Calculated properties

## NiCp(NO) adsorbed on Al/Ni-terminated NiAl(110) precovered with 4.3 C2H5 per nm², in-plane cell area 0.94 nm²
RPBE//rev-vdW-DF2 results
remark: the same calculation in rev-vdW-DF2 missed its lab check on clean surfaces; the layer rearranges into a higher form than its reference, and a lower one may exist
energy of adsorption (negative = exothermic): 1.03 eV
change in adsorption energy relative to the clean surface (positive = weaker binding): 1.60 eV

## AlEt3 adsorbed on chlorinated monoclinic HfO2(-111), with 2.3 terminal Cl and 6.9 bridging Cl per nm², molecular adsorption, coverage 0.76 nm⁻²
r2SCAN+rVV10 results
remark: not checked against measurements; counts from the monomer, though the vapour can be largely dimers
adsorption energy, defined as E(adsorbate/surface) − E(surface) − E(free adsorbate): -0.81 eV

## atomic Cl adsorbed on Ni/Si-terminated NiSi(111) precovered with 0.6 iPr-dad per nm², 1.54 nm² cell, iPr-dad: 1,4-diisopropyl-1,4-diazabutadiene
r2SCAN+rVV10//rev-vdW-DF2 results
remark: the same calculation in rev-vdW-DF2 missed its lab check on clean surfaces
energy of adsorption (negative = exothermic): -4.05 eV

## GaMe3 adsorbed on hydroxylated MgO(111), with 13.1 bridging OH per nm², coverage 1.09 per nm², intact
rev-vdW-DF2//r2SCAN+rVV10 results
remark: not checked against measurements
adsorption energy, defined as E(adsorbate/surface) − E(surface) − E(free adsorbate): -0.88 eV